| Crystal | System | Method | Remark | Initial-state contribution to the O 1s binding energy shift from the average over O atoms in the defect-free film [eV] | Initial-state ΔBE(O 1s) vs. the same atom without the defect [eV] |
|---|---|---|---|---|---|
| amorphous InGaZnO4 of low density (5.53 g/cm³) | O atom (bonded to 2 In, 1 Ga and 1 Zn; to 1 In, 1 Ga and 1 Zn without the defect; 3.32 Å from the defect) at an O vacancy holding one H (charge -1; as H on metal; the missing O was bonded to 2 In and 1 Ga; nearest metals In at 1.4 Å, In at 2.1 Å, Ga at 2.7 Å, Ga at 3.2 Å and Zn at 3.2 Å) | r2SCAN meta-GGA | not checked against measurements; a learned potential made the glass; it may ionize in a larger cell; metals trap two of the electrons, and in HSE06 such forms are almost never as stable as charge +1; without the cell's charged background, about 0.2 eV higher per unit of positive charge; with the core hole its sign may differ | -0.14 | -0.21 |